Calculated properties

crystal	space group	case	theory	remark	maximum stable charge state [e]	lowest stable net charge [e]
tetragonal MgZnSe<sub>2</sub>	P-4m2	Au interstitial, an ordered alloy	HSE06	a lower state may be missing; a further charge may be stable; this method missed its lab check	1	-1